Computed values

## α-cristobalite SiO2(101) with 4.9 single silanols per nm², band of the O-H stretch of hydrogen-bonded OH bonded to Si (the higher in wavenumber of 2 such; one mode per cell) at the reacting site after the step O-SiMe3* + SiH2(NEt2)2 → O-SiH2(NEt2)* + SiMe3(NEt2) (earlier: SiMe3(NMe2) binds at O-H and loses NMe2 as HNMe2), 1.6 nm² cell
rev-vdW-DF2 results
remark: such values missed their lab check in r2SCAN+rVV10; the product may have lower forms
ν̃_harm: 3365 cm-1

## amorphous Si3N4 with surface NH2 (4.3 nm⁻²) and NH (4.3 nm⁻²), band of the bend of NH bonded to two Si (the lower in wavenumber of 2 such; one mode per cell) at the reacting site before the step N-H* + Hf(NMe2)4 → N-Hf(NMe2)3* + HNMe2, 1.2 nm² supercell
PBEsol results
remark: such values missed their lab check in r2SCAN+rVV10; one small patch, and a learned potential made the glass
ν̃_harm: 1047 cm-1

## wurtzite GaN [P63mc], Al on Ga's site next to Be on Ga's site, charge 0, Cs symmetry, local vibrational mode: the 3rd highest of 8, in a phonon gap
r2SCAN results
remark: its lab check passed, but had no case like this
ν_harm: 450 cm-1

## a-InGaZnO4 surface at a coverage of 6.9 OH/nm², band of the bend of OH bonded to Ga (mixed with the bend of OH bonded to two Zn; the lower in wavenumber of 2 such; one mode per cell) at the reacting site before the step O-H* + O-AlCl2* → (O)2AlCl* + HCl (earlier: AlCl3 monomer binds at O-H and loses Cl as HCl), 1.2 nm² supercell
r2SCAN+rVV10 results
remark: such values missed their lab check in r2SCAN+rVV10; one small patch, and a learned potential made the glass; other bonds also changed, which the equation doesn't show
ν̃_harm: 819 cm-1

## HfO2 [Pca21], N on O's site next to Sc on Hf's site, charge +3, at a 3-fold site of O, C1 symmetry, local vibrational mode: the 2nd highest of 2, an asymmetric O-N-O stretch
PBEsol at r2SCAN's lattice results
remark: its lab check passed, but had no case like this
ν_harm: 922 cm-1

## OH-terminated α-Al2O3(0001) with 15.3 bridging OH nm⁻², band of the twist of CH2 bonded to C and Si (mixed with the rock of CH3 bonded to C; one mode per cell) at the reacting site after the step O-H* + Si(nPr)Cl3 → O-Si(nPr)Cl2* + HCl, 1.4 nm² supercell
rev-vdW-DF2 results
remark: such values missed their lab check in r2SCAN+rVV10; the product may have lower forms
ν̃_harm: 997 cm-1

## (2×1) reconstruction of clean Si(001), band of the wag of GeH2 bonded to two Ge (one mode per cell) at the reacting site after the step Ge2H6(g) → Ge2H5* + H* (at the two atoms of one dimer (bare Si and bare Ge)), 2.4 nm² supercell
rev-vdW-DF2 results
remark: the product may have lower forms
ν̃_harm: 547 cm-1